DFT results

ωB97M-V//ωB97X-D3(BJ) predicts that gaseous Pt(OH)(dmap) (name: (1-dimethylamino-2-propoxo)(hydroxo)platinum) (remark: not checked against measurements) has a vertical ionization energy of 7.81 eV, an adiabatic ionization energy of 7.23 eV, a vertical electron affinity of 0.19 eV and an adiabatic electron affinity of 1.11 eV.